According to r²SCAN+rVV10, AgScTe2 (space group P2/m, monoclinic) has a formation enthalpy of -0.89 eV/atom.